Computed values

ωB97M-V/SMD//B3LYP-D4 gives Si–C bond oxidation by H2O2 in aqueous solution for the Si(OSiH3)2(OH)-CH3 cluster model of low-k organosilicate glass (3 further explicit waters, etchant at 1 mol/L, multistep oxidation) (remark: this method missed its lab check; probably too high, as this functional overestimates saddles with a long O-O bond) an electronic energy of the second transition state relative to the separated reactants (C-O forms, Si-C breaks, O-O breaks and H transfer) of 104.8 kJ/mol. ωB97M-V/SMD//B3LYP-D4 predicts that the aqueous cleavage of the Ti-N bond of Ti(OH)3-NHTi(OH)3 (a cluster model of the oxidised surface of a nitride of Ti) by NH3 (3 further explicit waters, etchant at 1 mol/L, a path on which the metal first binds the new group) (remark: this method missed its lab check; no saddle was found, so a constrained structure stands in for it; includes the metal's uptake of water; the metal may hold too few waters; forms with a further bridge, which can be much lower, were left out) has an electronic energy of the second transition state relative to the separated reactants (Ti-N breaks) of -91.8 kJ/mol.